formula; space group; system; functional; remark; result
H-covered GaN(0001)-2×2 with N adatoms; -; neutral Be atom on Ga's site, 1.05 nm² cell; r²SCAN+rVV10; the polar slab has an unscreened field; "Bader charge of the Be atom (in the top atomic layer (a covered site)) 1.72 e; Bader charge of the Be atom (in the fifth atomic layer) 1.73 e"
ZnInGaO4; R3m; Be on Zn's site; r2SCAN; -; "beryllium Bader net charge at a total defect charge of +3 1.76 e; beryllium Bader net charge at a total defect charge of 0 1.77 e"